Calculated properties

With HSE06+D3, we obtain for NbOCl2 [C2/m] an average distance from the Cl site to its 2 nearest neighbors of 2.470 Å.
With PBEsol, we obtain for CdCl₃ [C2] an average distance from the Cl site to its 2 nearest neighbors of 2.407 Å.
With r²SCAN, we obtain for Cl₅MnMo [C2/c] an average distance from the Cl site to its 2 nearest neighbors of 2.415 Å.